[HSE06] rhombohedral CsK(BH4)2 (#166): calculated VBM–CBM gap = 7.0 eV
[HSE06] monoclinic rubidium calcium cadmium bromide Rb2CaCdBr6 (#14): calculated VBM–CBM gap = 4.6 eV